Computed values

According to HSE06 on r²SCAN geometries, an O atom (bonded to 1 Ga and 3 Zn; 2.89 Å from the defect) at interstitial H (charge -1; as H on metal; nearest metals Zn at 1.7 Å, Zn at 2.0 Å, Zn at 2.4 Å, Zn at 2.5 Å and Zn at 2.9 Å) in a-Ga-Zn-O (cation ratio Ga:Zn = 1:5) (remark: such values missed their lab check; a learned potential made the glass; usually not the lowest form at this charge) has a C_Q(¹⁷O) of 3.32 MHz. At the PBE0-D3(BJ)/SMD//B3LYP-D4 level, the Zr-O bond-breaking reaction in wet etching of Zr silicate by aqueous H$_{3}$PO$_{4}$ (cluster model Zr(OH)$_{3}$-OSi(OH)$_{3}$) (3 extra explicit H2O, [etchant] = 1 M, incoming ligand coordinates to the metal first) (remark: this method missed its lab check; the change with temperature is unreliable; the metal has fewer neighbors than in many solids, so may react far more easily than its film; the metal may hold too few waters; ωB97M-V's barriers on metals are below measured ones; forms with a further bridge, which can be much lower, were left out) shows a base-10 logarithm of the per-bond Eyring rate in s⁻¹ at 80 °C and an etchant concentration of 1 mol L⁻¹ of 4.7 and a base-10 logarithm of the per-bond Eyring rate in s⁻¹ at 160 °C and an etchant concentration of 1 mol L⁻¹ of 6.2.